r²SCAN predicts that alpha-aluminum(III) oxide (space group No. 167) has a magnetic moment of 0.0 μB per atom.